{"formula": "orthorhombic caesium lead bromide (010) surface", "sg": "Pnma, orthorhombic", "case": "film thickness 9.1 Å", "xc": "r2SCAN meta-GGA", "ionisation energy [eV]": 6.1, "observed": "CsPbBr3 (orthorhombic perovskite, Pnma): ionisation energy = 5.3 eV (polycrystalline film, measured in air, photoelectron spectroscopy in air)"}
{"formula": "Al5PAs3Sb", "sg": "R3m, rhombohedral", "case": "neutral Sb on the Al site (site 5 of 5), 70 atoms per supercell", "xc": "DFT (PBE)", "calculated largest energy gap near the Fermi level [eV]": 0.327, "calculated highest occupied to lowest unoccupied eigenvalue gap [eV]": 0.327}